Relaxed structures from a DFT study of interstitial O near the interface of orthorhombic Hf0.5Zr0.5O2(100) on amorphous SiO2

They can include metastable forms and reference structures, such as a clean host or a free molecule. Learned potentials proposed many of the starting structures, and made any amorphous part.

A periodic cell (Hf50O349Si74Zr50, charge +2), relaxed in HSE06:
523
Lattice="11.3553 11.343 0 -11.2586 11.343 0 0 0 25.8547" pbc="T T T"
O -1.628 7.966 0
O 0.699 12.554 0.014
O -1.57 19.331 0.021
O -0.092 10.273 0.081
O -0.063 21.598 0.056
O 2.886 5.951 0.163
O -6.34 7.637 0.237
O 4.974 7.569 0.157
O 7.271 8.83 0.224
O 6.772 12.348 0.217
O -4.47 12.379 0.18
O 2.927 17.35 0.168
O 0.316 6.75 0.291
O -4.032 8.831 0.256
O -1.907 13.195 0.283
O 9.332 13.213 0.275
O 0.391 18.133 0.318
O -8.861 10.915 0.376
O 2.478 10.859 0.436
O -6.322 15.418 0.38
O 4.871 15.414 0.475
Zr -2.208 4.077 0.921
Hf 1.05 4.92 0.905
Hf 3.534 9.149 0.938
Zr -8.822 13.154 0.937
Zr -2.139 15.474 0.941
Hf 1.139 16.325 0.922
Zr 2.504 13.238 0.966
Hf -7.746 9.293 1.052
Zr 4.699 5.779 1.242
Zr -0.026 8.576 1.163
Zr 0.032 19.942 1.207
Zr 6.815 10.622 1.323
Zr -4.443 10.667 1.283
Zr 4.694 17.177 1.288
Hf -3.086 7.375 1.386
Hf 10.516 11.955 1.428
Hf -5.304 14.083 1.368
Hf 5.961 14.093 1.397
Hf -3.025 18.737 1.392
Hf -0.78 11.947 1.469
O -0.412 3.625 1.796
O 1.831 8.296 1.839
O -2.471 10.724 1.761
O 8.78 10.767 1.769
O -6.986 12.934 1.773
O -0.346 15.054 1.835
O -4.647 17.517 1.841
O -4.713 6.175 1.865
O 4.273 12.886 1.869
O 1.904 19.806 1.887
O 0.943 1.088 2.45
O 2.045 3.401 2.427
O -5.957 10.087 2.413
O -3.526 14.65 2.435
O 7.755 14.677 2.435
O 2.077 14.806 2.422
O 5.273 10.192 2.486
O 1.048 12.472 2.527
O -2.404 5.607 2.573
O -1.383 7.915 2.553
O 4.211 7.92 2.582
O -2.356 16.963 2.581
O -1.37 19.291 2.568
O 3.316 5.574 2.685
O -7.151 7.939 2.658
O 3.309 16.954 2.692
O -0.236 21.584 2.689
O -0.229 10.209 2.756
O -4.743 12.347 2.754
O 6.556 12.416 2.779
O 0.715 5.953 2.852
O 7.447 8.752 2.896
O 0.763 17.492 2.939
O -3.796 8.684 2.959
O -8.277 10.741 3.022
O -5.928 15.343 2.994
O 5.367 15.344 3.046
O -1.495 1.629 3.117
O -1.421 12.963 3.133
O 2.86 10.421 3.158
Zr 2.485 7.217 3.514
Zr 0.286 2.858 3.599
Zr -6.645 11.838 3.597
Zr 0.311 14.286 3.621
Zr -4.179 16.453 3.647
Zr 2.474 18.685 3.615
Zr -4.249 5.112 3.663
Zr -2.044 9.667 3.733
Zr 9.26 9.726 3.72
Zr 4.794 11.939 3.735
Hf -0.999 6.288 3.926
Hf 3.467 4.035 4.023
Hf -5.66 8.597 3.966
Hf 5.637 8.597 3.962
Hf -10.045 10.886 3.966
Hf -3.286 13.162 4.04
Hf 8.052 13.18 4.029
Hf 3.493 15.444 4.035
Hf -0.952 17.675 4.018
O 2.386 9.423 4.094
Hf 1.126 11.111 4.083
O 5.88 6.533 4.449
O -0.916 4.265 4.524
O -5.451 6.544 4.474
O 8.099 11.135 4.541
O -7.718 13.315 4.46
O 3.533 13.341 4.461
O -0.918 15.614 4.528
O 1.303 20.147 4.5
O -3.127 11.104 4.556
O 0.718 7.626 4.779
O 0.529 1.289 5.009
O -6.229 10.359 5.032
O 5.025 10.351 5.038
O -1.684 19.464 5.049
O 2.742 5.79 5.125
O -1.764 8.127 5.121
O 0.47 12.77 5.121
O -3.946 14.92 5.064
O 7.367 14.909 5.074
O 2.812 17.192 5.134
O 1.726 3.519 5.245
O -2.786 5.831 5.206
O 1.747 14.947 5.228
O -2.769 17.19 5.222
O 4.052 8.018 5.3
O -7.34 8.096 5.262
O -0.437 10.359 5.307
O -5.02 12.638 5.344
O 6.197 12.639 5.327
O -0.538 21.739 5.265
O 6.993 8.86 5.631
O 0.251 6.609 5.688
O -4.354 8.836 5.667
O -8.828 11.084 5.704
O -6.549 15.603 5.705
O 4.742 15.625 5.721
O 0.234 17.902 5.717
O 2.454 11.252 5.765
O -2.114 13.392 5.79
O 9.25 13.398 5.759
Zr -2.182 4.099 6.31
Zr 4.616 6.33 6.288
Zr -4.445 10.893 6.299
Zr 6.863 10.882 6.315
Zr -8.923 13.103 6.279
Zr 2.352 13.224 6.341
Zr -2.15 15.46 6.318
Zr 4.615 17.706 6.292
Zr 0.133 19.997 6.27
Zr -0.057 8.712 6.493
Hf 3.597 9.71 6.55
Hf -3.224 7.429 6.59
Hf -7.644 9.69 6.618
Hf 10.432 11.99 6.605
Hf -3.123 18.802 6.585
Hf 1.491 5.052 6.709
Hf -0.927 12.042 6.695
Hf -5.373 14.223 6.675
Hf 5.913 14.252 6.688
Hf 1.409 16.519 6.669
O 1.87 8.628 7.038
O -4.881 6.235 7.103
O -4.816 17.629 7.116
O 1.978 19.932 7.133
O -0.33 4.065 7.166
O -2.622 10.831 7.188
O 8.684 10.883 7.177
O -7.104 13.104 7.185
O 4.181 13.159 7.212
O -0.313 15.354 7.179
O 0.833 1.166 7.583
O 5.369 10.263 7.621
O 0.868 12.514 7.65
O -1.363 19.333 7.637
O 3.19 5.666 7.713
O -1.464 7.962 7.697
O -5.894 10.262 7.661
O -3.622 14.815 7.734
O 7.683 14.798 7.724
O 3.198 17.033 7.698
O -2.53 5.705 7.841
O -2.482 17.072 7.844
O -0.219 21.592 7.823
O 2.014 3.415 7.944
O -7.03 8.006 7.867
O 4.215 8.034 7.868
O -0.328 10.273 7.907
O -4.726 12.533 7.992
O 6.566 12.523 7.972
O 2.025 14.786 7.958
O 0.756 6.333 8.254
O -3.81 8.587 8.31
O 7.511 8.64 8.286
O 0.809 17.652 8.343
O -1.522 1.807 8.412
O 3.051 10.847 8.359
O -8.231 10.859 8.36
O -1.493 13.139 8.432
O -5.995 15.326 8.418
O 5.303 15.337 8.424
Zr -4.36 5.242 8.925
Zr 2.498 7.466 8.882
Zr 9.229 9.768 8.885
Zr -4.308 16.598 8.927
Zr 2.553 18.803 8.891
Zr 0.182 2.897 8.956
Zr -2.17 9.768 8.976
Zr -6.504 12.005 8.971
Zr 4.777 12.002 8.953
Zr 0.231 14.27 8.984
Hf -1.084 6.411 9.202
Hf -10.076 10.842 9.151
Hf 1.225 10.879 9.186
Hf -1.044 17.798 9.189
Hf -5.611 8.732 9.301
Hf 5.688 8.74 9.265
Hf 3.46 4.055 9.385
Hf -3.336 13.322 9.382
Hf 7.983 13.293 9.356
Hf 3.482 15.41 9.366
O 1.207 8.809 9.621
O -5.592 6.639 9.684
O 5.701 6.648 9.666
O 1.266 20.14 9.652
O -0.974 4.374 9.83
O -0.94 15.737 9.836
O -3.033 11.33 9.97
O 8.315 11.311 9.966
O -7.704 13.337 9.999
O 3.575 13.335 9.993
O 0.661 1.246 10.088
O 2.734 5.866 10.241
O -1.684 8.164 10.237
O 5.166 10.497 10.227
O 0.656 12.603 10.153
O -1.653 19.536 10.223
O -6.128 10.499 10.256
O 2.787 17.201 10.259
O -2.875 5.99 10.406
O -0.609 10.407 10.405
O -3.949 15.095 10.425
O 7.36 15.075 10.411
O -2.839 17.352 10.401
O -0.533 21.755 10.362
O -7.402 8.231 10.544
O 3.891 8.238 10.535
O 1.627 3.568 10.627
O -5.057 12.84 10.645
O 6.246 12.824 10.623
O 1.662 14.921 10.64
O -4.216 9.015 10.898
O 7.022 8.992 10.912
O 0.044 6.579 10.988
O 4.72 15.682 11.048
O 0.06 17.932 11.016
O -2.143 2.239 11.141
O -9.035 10.871 11.113
O 2.262 10.888 11.119
O -6.582 15.692 11.052
O -2.088 13.594 11.15
Zr 4.456 6.455 11.442
Zr 0.13 8.695 11.449
Zr -2.265 4.299 11.511
Zr -9.075 12.914 11.52
Zr 2.228 12.94 11.538
Zr -2.21 15.661 11.513
Zr 4.507 17.781 11.453
Zr 0.181 20.043 11.453
Zr -4.557 11.008 11.7
Zr 6.735 10.99 11.673
Hf -1.235 11.804 11.709
Hf 10.026 11.775 11.672
Hf -3.061 7.589 11.84
Hf -3.028 18.946 11.829
Hf 1.245 5.285 11.858
Hf 1.281 16.647 11.871
O -4.916 6.437 12.144
O 6.381 6.428 12.143
Hf -5.35 14.426 12.136
Hf 5.959 14.417 12.115
O 1.827 8.272 12.264
Hf -7.955 9.542 12.333
Hf 3.352 9.54 12.32
O 1.874 19.616 12.279
O -0.437 4.017 12.511
O -0.39 15.365 12.537
O 0.275 1.508 12.581
O 8.445 11.144 12.586
O -2.84 11.175 12.592
O 0.339 12.865 12.645
O 3.018 5.84 12.827
O 3.06 17.198 12.836
O -1.401 8.215 12.879
O -1.367 19.561 12.873
O -0.303 21.703 12.946
O -2.522 5.841 12.993
O -0.331 10.36 12.969
O -7.79 12.341 12.964
O 3.52 12.365 12.967
O -2.485 17.193 12.989
O -6.127 10.423 13.087
O 5.168 10.431 13.072
O -5.177 12.643 13.145
O 6.133 12.643 13.13
O -6.685 7.787 13.173
O 4.617 7.791 13.164
O -3.805 15.201 13.234
O 7.504 15.2 13.22
O 1.889 3.292 13.272
O 1.95 14.662 13.283
Si 0.277 2.886 13.405
Si 0.339 14.256 13.448
O -4.015 8.348 13.504
O 7.284 8.343 13.507
Si -5.193 7.295 13.562
Si 6.107 7.291 13.559
O -6.74 14.777 13.569
O 4.585 14.794 13.568
O 0.814 5.877 13.766
Si -6.466 11.874 13.791
Si 4.844 11.882 13.783
O 0.861 17.223 13.786
Si -0.956 9.296 14.036
Si -0.928 20.646 14.025
Si -3.492 5.197 14.15
O -8.603 9.89 14.184
O 2.708 9.881 14.174
Si -3.446 16.547 14.151
Si 2.288 6.142 14.322
Si 2.337 17.501 14.335
Si 3.156 3.519 14.393
Si 3.226 14.887 14.394
O -4.811 6.08 14.602
O -4.77 17.422 14.604
O -0.294 2.67 14.846
O 0.324 8.724 14.815
O 0.357 20.089 14.808
O -0.204 14.039 14.9
O -2.087 9.599 15.146
O 9.196 9.602 15.133
O 2.891 4.901 15.171
O 2.557 7.46 15.184
Si 1.889 8.941 15.184
O 2.963 16.267 15.178
O 2.589 18.82 15.2
Si 1.92 20.301 15.192
O -6.504 12.024 15.411
O 4.809 12.033 15.404
O -2.627 5.007 15.491
O -8.403 13.699 15.475
O 2.922 13.725 15.478
O -2.569 16.356 15.484
O -10.921 11.63 15.969
O 0.418 11.639 16.02
Si -0.263 1.762 16.183
Si -0.199 13.109 16.224
Si -7.168 13.175 16.375
Si 4.154 13.187 16.371
O -1.776 7.352 16.462
O -6.221 14.496 16.537
O 5.116 14.496 16.546
O -1.733 18.701 16.453
Si -2.072 8.94 16.644
O -1.756 12.918 16.599
O 9.544 12.923 16.59
Si -2.053 20.285 16.631
Si -1.9 5.769 16.738
O 1.807 9.55 16.696
Si -1.853 17.119 16.735
O 1.822 20.911 16.705
O -0.509 5.003 17.047
O -0.468 16.347 17.067
Si 0.575 10.484 17.172
Si 0.576 21.845 17.15
O 0.541 2.63 17.279
O 0.578 13.968 17.347
O -3.782 14.405 17.308
O -3.495 9.138 17.441
O 7.782 9.131 17.429
O -0.827 9.671 17.4
O 7.544 14.398 17.355
O -0.819 21.028 17.391
Si -5.236 14.917 17.749
Si 6.086 14.912 17.773
O -7.593 12.728 17.876
O 3.712 12.741 17.867
Si -2.582 13.503 17.855
Si 8.755 13.496 17.872
Si -0.218 3.798 18.104
O -2.678 5.561 18.12
Si -0.201 15.147 18.139
O -5.178 16.491 18.147
O -2.645 16.92 18.109
O 6.144 16.486 18.173
O -10.495 11.347 18.503
O 0.91 11.272 18.546
O -1.556 3.08 18.702
O -3.198 12.273 18.683
O 8.171 12.256 18.703
O -1.556 14.434 18.703
Si -4.212 8.901 18.905
Si 7.063 8.9 18.894
Si -3.968 5.797 19.023
O -5.712 14.081 19.043
Si -3.941 17.143 19.006
O 5.596 14.069 19.058
O -5.827 9.038 19.184
O 5.448 9.044 19.17
O 0.685 4.306 19.313
O -3.98 7.368 19.313
O 7.29 7.368 19.307
Si -7.012 13.175 19.341
Si 4.284 13.175 19.338
O 0.679 15.653 19.365
O 1.27 6.874 19.688
O 1.337 18.209 19.687
O -3.508 9.947 19.914
O 7.768 9.941 19.908
Si 0.31 10.907 20.002
Si -2.81 11.396 19.977
Si 8.501 11.371 20.006
O 0.64 20.684 20.013
Si 0.36 22.255 19.977
O 0.513 9.328 20.131
O -1.235 11.246 20.061
O 4.719 11.849 20.124
O -6.55 11.867 20.14
O 10.065 11.167 20.163
O -3.839 5.045 20.44
Si 1.161 5.405 20.358
O -8.203 8.686 20.403
O 3.063 8.712 20.394
O -7.973 13.983 20.383
O 3.335 13.985 20.389
O -3.803 16.377 20.414
Si 1.203 16.755 20.384
Si 1.615 19.55 20.549
Si 1.54 8.199 20.58
Si -6.602 8.769 20.603
Si 4.669 8.775 20.587
O 2.623 5.072 20.926
O 2.668 16.409 20.933
O -10.251 11.721 21.14
O 1.006 11.723 21.193
O -6.186 15.675 21.222
O 5.125 15.684 21.226
O 5.163 7.421 21.331
O -3.255 12.213 21.272
O 8.03 12.202 21.283
Si 3.56 3.878 21.423
O -6.099 7.426 21.361
Si 3.614 15.223 21.427
O 0.17 5.48 21.645
O -6.239 9.915 21.692
O 5.039 9.912 21.685
Si -6.562 11.484 21.716
Si 4.715 11.481 21.702
Si -4.678 15.931 21.689
Si 6.63 15.937 21.708
O 0.235 16.864 21.682
O 1.108 7.874 22.115
O 1.121 19.287 22.077
O -4.04 14.577 22.271
O 7.261 14.574 22.279
O -7.984 11.737 22.382
O 3.302 11.742 22.384
Si -4.01 12.982 22.432
Si 7.267 12.977 22.433
O 5.775 12.376 22.527
Si -9.559 11.946 22.561
Si 1.734 11.957 22.593
O -5.495 12.364 22.55
O -4.802 5.746 22.849
Si 0.452 6.562 22.819
O -4.753 17.097 22.815
Si 0.509 17.98 22.826
Si -5.826 7.002 22.898
Si 5.458 6.989 22.861
O 3.356 3.627 23.018
O 3.411 14.974 23.023
O 1.386 2.077 23.153
O 1.43 13.432 23.189
O 4.09 6.613 23.628
O -0.908 6.738 23.671
O 6.159 8.2 23.709
O -10.07 10.88 23.683
O 1.263 10.899 23.741
O 4.158 18.006 23.673
O -0.846 18.133 23.689
O -5.122 8.202 23.757
O -3.152 12.724 23.788
O 8.082 12.698 23.809
O 1.598 6.112 23.86
O 1.669 17.579 23.865
Si 2.502 2.8 24.116
Si 2.551 14.17 24.132
Si 2.826 6.838 24.633
Si 2.892 18.287 24.666
O -7.949 13.041 24.963
O 3.356 13.073 24.997
O 2.655 8.38 25.113
Si 5.902 8.634 25.219
O 2.743 19.812 25.173
Si -1.131 6.415 25.254
Si -5.416 8.666 25.254
Si -10.167 11.083 25.263
Si 1.184 11.092 25.321
Si -3.286 13.218 25.288
Si 7.935 13.194 25.307
Si -1.06 17.797 25.269
O 1.871 3.532 25.476
O -0.652 4.762 25.505
O 1.921 14.928 25.478
O -0.571 16.148 25.525
O 5.19 10.024 25.667
O -6.075 10.091 25.655
O -3.774 14.718 25.657
O 7.438 14.697 25.676
O 0.591 1.206 25.784
O -2.673 5.875 25.819
O -2.606 17.244 25.817
